First-principles data

Calculations on the (0001) intrinsic stacking fault with ...ABABCACA... stacking in hexagonal GaP (No. 186) (repeat distance 51 Å) with HSE06 on r2SCAN geometries yield a calculated reference band gap, defect-free bulk of 2.179 eV. With HSE06 on r2SCAN geometries, we obtain for the I1-type BSF on (0001) in hexagonal Ge (No. 194) (repeat distance 50 Å) a calculated reference band gap, defect-free bulk of 0.397 eV. With DFT (r2SCAN), we obtain for the intrinsic stacking fault (ISF) on (111) in cubic BN (No. 216) (3% tensile strain normal to the plane, including the work done against the constant normal stress, periodic repeat of 49 Å) (remark: not checked against measurements) a calculated reference band gap, defect-free bulk of 4.909 eV. Calculations on the coherent twin boundary on (111) in SiC (F-43m) (a rotation twin, under 2% compressive biaxial strain in the plane, repeated every 36 Å) with HSE06 on r2SCAN geometries (remark: not checked against measurements) yield a calculated reference band gap, defect-free bulk of 2.103 eV. Calculations on the shifted antiphase boundary on (110) in AlAs (F-43m) (after sliding sideways from the ideal structure, repeated every 30 Å) with HSE06 on r2SCAN geometries (remark: not checked against measurements) yield a calculated reference band gap, defect-free bulk of 2.088 eV. With HSE06 on r2SCAN geometries, we obtain for the intrinsic stacking fault (ISF) on (111) in cubic C (No. 227) (repeat distance 47 Å) a calculated reference band gap, defect-free bulk of 5.296 eV.